(11-20)-oriented hexagonal MoRu2Co surface [P-6m2], 5.4 Å film by PBEsol+DMFT -> max. long-lived d moment (PM state) 1.347 Bohr magnetons, largest instantaneous d-shell magnetic moment 1.815 Bohr magnetons, quasiparticle mass renormalisation 2.305
TiS2I2 [C2/m], sheet, 1 layer by PBEsol+DMFT -> max. long-lived d moment (PM state) 0.039 Bohr magnetons, largest instantaneous d-shell magnetic moment 1.452 Bohr magnetons
tetragonal SrCaCu2O4 [I4/mmm] by PBEsol+DMFT -> max. long-lived d moment (PM state) 0.208 Bohr magnetons, largest instantaneous d-shell magnetic moment 0.777 Bohr magnetons, quasiparticle mass renormalisation 1.881
monoclinic Mn3Ir2Se8 [C2/m] by PBEsol+DMFT (remark: not the ground state) -> max. long-lived d moment (PM state) 4.403 Bohr magnetons, largest instantaneous d-shell magnetic moment 4.454 Bohr magnetons
Co2Pd2PtMn4 [C2/m] by PBEsol+DMFT -> max. long-lived d moment (PM state) 3.596 Bohr magnetons, largest instantaneous d-shell magnetic moment 3.747 Bohr magnetons
monoclinic PdSe6Cl2 [P2_1/c], Te dopant on a Cl site (TeCl), 25% Te by PBEsol+DMFT -> max. long-lived d moment (PM state) 0.065 Bohr magnetons, largest instantaneous d-shell magnetic moment 0.849 Bohr magnetons
Fe2Ge, (110) slab, about 11 Å thick by PBEsol+DMFT -> max. long-lived d moment (PM state) 1.806 Bohr magnetons, largest instantaneous d-shell magnetic moment 2.363 Bohr magnetons, quasiparticle mass renormalisation 3.950
cubic CrCo7 [Fm-3m] by PBEsol+DMFT -> max. long-lived d moment (PM state) 0.660 Bohr magnetons, largest instantaneous d-shell magnetic moment 2.202 Bohr magnetons
tetragonal SrFeRhAs2 [I-4m2] by PBEsol+DMFT -> max. long-lived d moment (PM state) 0.462 Bohr magnetons, largest instantaneous d-shell magnetic moment 1.869 Bohr magnetons
rhombohedral Co3NiO8 [R-3m], ultrathin sheet, 1 layer by PBEsol+DMFT -> max. long-lived d moment (PM state) 0.780 Bohr magnetons, largest instantaneous d-shell magnetic moment 1.578 Bohr magnetons, quasiparticle mass renormalisation 2.027
Co3Ni [I4/mmm], (100) surface, 7.0 Å film by PBEsol+DMFT -> max. long-lived d moment (PM state) 1.386 Bohr magnetons, largest instantaneous d-shell magnetic moment 1.797 Bohr magnetons, quasiparticle mass renormalisation 3.407
L12 Fe3Ga, Si dopant on a Fe site (SiFe), 1 in 24 by PBEsol+DMFT -> max. long-lived d moment (PM state) 1.902 Bohr magnetons, largest instantaneous d-shell magnetic moment 2.369 Bohr magnetons
orthorhombic VFeMnGeN [Fmmm] by PBEsol+DMFT -> max. long-lived d moment (PM state) 1.456 Bohr magnetons, largest instantaneous d-shell magnetic moment 2.447 Bohr magnetons, quasiparticle mass renormalisation 2.269
NiCuTe, (001) film, about 12 Å thick (on the ordered crystal's own axes) by PBEsol+DMFT -> max. long-lived d moment (PM state) 0.097 Bohr magnetons, largest instantaneous d-shell magnetic moment 0.936 Bohr magnetons, quasiparticle mass renormalisation 1.290
orthorhombic Sc2MnRh3 [Cmmm] by PBEsol+DMFT -> max. long-lived d moment (PM state) 3.994 Bohr magnetons, largest instantaneous d-shell magnetic moment 4.090 Bohr magnetons
(101)-oriented tetragonal PrCo2B2 surface [I4/mmm], 6.6 Å film by PBEsol+DMFT -> max. long-lived d moment (PM state) 0.185 Bohr magnetons, largest instantaneous d-shell magnetic moment 1.447 Bohr magnetons, quasiparticle mass renormalisation 1.265
rocksalt cobalt(II) oxide by PBEsol+DMFT -> max. long-lived d moment (PM state) 2.859 Bohr magnetons, largest instantaneous d-shell magnetic moment 2.883 Bohr magnetons
orthorhombic RuIrO4 [Cmmm] by PBEsol+DMFT -> max. long-lived d moment (PM state) 0.363 Bohr magnetons, largest instantaneous d-shell magnetic moment 1.508 Bohr magnetons, quasiparticle mass renormalisation 1.248
rhombohedral Co3GaIn3 [R-3m] by PBEsol+DMFT -> max. long-lived d moment (PM state) 0.329 Bohr magnetons, largest instantaneous d-shell magnetic moment 1.395 Bohr magnetons, quasiparticle mass renormalisation 1.718
cubic ScRhNi4 [F-43m], neutral antisite Sc on the Rh sublattice (ScRh), 24-atom cell by PBEsol+DMFT -> max. long-lived d moment (PM state) 0.174 Bohr magnetons, largest instantaneous d-shell magnetic moment 1.190 Bohr magnetons
MnFe2Al3 [P4/mmm] by PBEsol+DMFT -> max. long-lived d moment (PM state) 2.121 Bohr magnetons, largest instantaneous d-shell magnetic moment 2.652 Bohr magnetons
monoclinic Y5Ru2O12 [C2/m] by PBEsol+DMFT -> max. long-lived d moment (PM state) 1.853 Bohr magnetons, largest instantaneous d-shell magnetic moment 2.258 Bohr magnetons
Sc3Ru2In3 [P31m] by PBEsol+DMFT -> max. long-lived d moment (PM state) 0.099 Bohr magnetons, largest instantaneous d-shell magnetic moment 1.467 Bohr magnetons
MnCo3Pt7Ni5 [Imm2] by PBEsol+DMFT -> max. long-lived d moment (PM state) 3.722 Bohr magnetons, largest instantaneous d-shell magnetic moment 3.860 Bohr magnetons